Crystal	System	Theory	Remark	Result
amorphous SiO$_{2}$ surface with a free OH density of 1.4 nm⁻²	recoil ejection of O from the surface, primary knock-on atom O, 0.64 Å deeper than the outermost atom, 2 O–Si bonds to the slab, directed along the normal toward vacuum, 1.45 nm² cell, 0 K	r2SCAN molecular dynamics	not checked against measurements; a learned potential made the glass	estimated kinetic energy remaining in the outward motion of O once free of the surface, given a recoil of 11.25 eV 0.40 eV; estimated kinetic energy remaining in the outward motion of O once free of the surface, given a recoil of 13.29 eV 2.80 eV
O-modified W(110) (7.1 O nm⁻² added to the bare surface)	recoil ejection of O from the surface, outermost O atom with 3 O-W bonds to the surface, recoil along the outward surface normal, 0.85 nm² cell, 0 K	r2SCAN molecular dynamics	not checked against measurements	estimated kinetic energy remaining in the outward motion of O once free of the surface, given a recoil of 7.773 eV 0.25 eV; estimated kinetic energy remaining in the outward motion of O once free of the surface, given a recoil of 10.6 eV 3.12 eV